Computed values

* CsGaOSe (space group Pmm2): DFT-PBEsol unit-cell parameter a 3.405 angstrom, b 4.038 angstrom, unit cell dimension c 7.262 angstrom, mass density 4.949 g/cm^3, mean nearest-neighbour (NN) spacing 2.287 angstrom, d_min(Se–first shell) 2.429 angstrom
* MoFeIr2B2 (space group Pmn21), (010) plane strained biaxially by +2%: DFT-PBEsol net spin moment 0.35 μB/atom
* Zr2S3Se (space group P3m1): DFT-HSE06 calculated smallest valence-to-conduction band gap at the same k-point 1.789 eV
* Fe6GaSn (space group P-6m2), at 2.5 GPa: DFT-PBE relative volume variation -1.579 %
* Mn2ZrGeO6 (space group R3): MACE-MPA-0 (machine-learned potential) lowest zone-center optical phonon frequency (negative if imaginary) 105.6 cm^-1
* ordered HfSSe0.5Te0.5 (space group Cm): r2SCAN+D3(BJ) volume 25.3 Å³/atom
* MgSnO2, sheet: PBE+D3(BJ) enthalpy of formation -1.73 eV atom⁻¹
* MoSeTe (space group P63mc), (0001) plane strained biaxially by +1.6%: PET-OMat-S+D3(BJ) (machine-learned potential) (remark: without LO-TO splitting) ω_max(Γ) 320 cm^-1
* InBPAs (space group Pmm2): DFT-PBEsol mass density 5.140 g/cm^3, mean nearest-neighbour (NN) spacing 2.196 angstrom, unit-cell parameter a 3.584 angstrom, b 3.687 angstrom, unit cell dimension c 5.661 angstrom, average B-site bond length (4 nearest neighbors) 2.112 angstrom
* ordered Si0.5Ge0.5 (space group I-4m2), uniaxial [110] strain of +3%: DFT-PBEsol strain-induced change in total energy 6.264 meV/atom, uniaxial stress (+ tensile, − compressive) 3.301 GPa
* RuPd2Co3Si3 (space group Amm2), +1.5% shear, axes [001] and [100]: DFT-r2SCAN net spin moment 0.42 μB/atom
* ScCrH2 (space group Pmmm), +2% uniaxial strain along [001]: DFT-PBEsol volume 10.1 Å³/atom
* Rb2NbCl6 (space group Fm-3m): PET-OMAD-S (machine-learned potential) volume 27.4 Å³/atom
* B2 IrAl (space group Pm-3m): DFT-r2SCAN average Fermi velocity 5.044 10⁵ m/s
* Cu2GaAl2 (space group P3m1): DFT-PBEsol enthalpy of formation -0.14 eV atom⁻¹
* HfVTiO6 (space group P3m1), at 5 GPa: DFT-r2SCAN electronic density of states near the Fermi level (within about 0.2 eV) 0.269 states/eV per atom, spin polarization ratio near the Fermi energy 100 %, maximum atom-resolved spin moment 1.079 μB
* ordered Sb2Se0.5Te2.5 (space group Cm): PBE+D3(BJ) unit-cell parameter a 14.97 angstrom, b 4.196 angstrom, unit cell dimension c 9.654 angstrom, mass density 6.623 g/cm^3, mean nearest-neighbour (NN) spacing 2.852 angstrom, angle β between the conventional lattice vectors a and c 95.16 °
* ReMoS2Se2 (space group P3m1): r2SCAN+rVV10 electronic density of states near the Fermi level (within about 0.2 eV) 0.471 states/eV per atom
* InGaAlP3 (space group Cm), (100) plane strained biaxially by +0.8%: DFT-r2SCAN calculated bandgap energy 1.90 eV
* Al2AsSb (space group P3m1): LDA (VWN) (remark: doubtful: the gap is so narrow that the bands may be inverted) electron band mass 0.09 m₀
* A15 Nb3Sn (space group Pm-3n): DFT-PBEsol (remark: doubtful: the average over energy may be far from the value at the Fermi level itself, and can even change the other way) electronic density of states near the Fermi level (within about 0.2 eV) 1.481 states/eV per atom
* YGa2AlN4 (space group Pm): PET-MAD-S 1.6 (machine-learned potential) (remark: without LO-TO splitting) ω_max(Γ) 752 cm^-1
* pyrargyrite Ag3SbS3 (space group R3c): r2SCAN+D4 (remark: doubtful: it includes the strain energy of another functional's geometry) enthalpy of formation -0.24 eV atom⁻¹ [experiment: formation enthalpy -141 kJ/mol (298 K, EMF)]
* Ti2CN (space group P-3m1): LAK (remark: doubtful: it includes the strain energy of another functional's geometry) enthalpy of formation -1.40 eV atom⁻¹
* ordered Ge0.25Si0.75O2 (space group C2/m), uniaxial [001] strain of +2%: rigid-ion Morse (force field) strain-induced change in total energy 3.614 meV/atom, uniaxial stress (+ tensile, − compressive) 6.654 GPa
* KYS2 (space group R-3m), at 1 GPa: DFT-PBE lowest zone-center optical phonon frequency (negative if imaginary) 106.2 cm^-1
* TaVS5 (space group Pmm2), +1.5% shear, axes [100] and [010]: DFT (LDA) electronic density of states near the Fermi level (within about 0.2 eV) 0.309 states/eV per atom, strain-induced change in total energy 0.292 meV/atom, shearing stress 0.273 GPa
* MoSi7C8 (space group R3m), at 4 GPa: GFN1-xTB (tight binding) electronic density of states near the Fermi level (within about 0.4 eV) 0.194 states/eV per atom
* osbornite (titanium mononitride): PET-OMAD-S (machine-learned potential) enthalpy of formation -1.97 eV atom⁻¹ [experiment: formation enthalpy -336.6 kJ/mol (face-centred cubic, 298 K)]
* zinc-blende BP (space group F-43m): DFT (LDA) Poisson's ratio (Voigt–Reuss–Hill average) 0.126, empirical-model Hv 25.96 GPa, polycrystalline longitudinal sound velocity 11.45 km s⁻¹, v_t (polycrystal) 7.489 km s⁻¹, Debye characteristic temperature from elastic data 1088 K [experiment: Poisson's ratio 0.19, Knoop hardness 3200 kgf/mm² (sphalerite), Debye temperature 1025 K (zincblende)]
* Y3Si6N11 (space group P4bm), at 4.5 GPa: HSE06@PBE calculated bandgap energy 4.42 eV
* Pd3Pt2NiGe3 (space group Pm): MACE-MPA-0 (machine-learned potential) lowest zone-center optical phonon frequency (negative if imaginary) 55.03 cm^-1